r²SCAN run on Hf₉Ta₂NbO₃ (No. 164) (remark: doubtful: the cell and its end members may not have kept one structure) finished: energy relative to the composition-weighted average of Hf₃NbO and Hf₃TaO in their Pm3̄m forms = -0.295 meV per atom